Au substituting for Cd (site 4 of 4) in Cd4ZnS4Te (R3m) (1 in 16) was studied in HSE06 (remark: doubtful), where its total magnetization of the cell equals 0.000 μB and its maximum atom-resolved spin moment equals 0.063 μB.